Computed values

SrAl2ZrO6 in R32 by WC (remark: doubtful) → hole conductivity effective mass (directional harmonic mean) 1.938 m0
RbNbS3 in Amm2 by r²SCAN (remark: doubtful: the gap is so narrow that the bands may be inverted) → hole conductivity effective mass (directional harmonic mean) 0.608 m0
cadmium mercury zinc sulfide (CdHgZn₂S₄) in Cm by r²SCAN → hole conductivity effective mass (directional harmonic mean) 0.392 m0
YGaAl2N4 in P3m1, on the lattice of ScGaAl2N4 by WC → hole conductivity effective mass (directional harmonic mean) 0.788 m0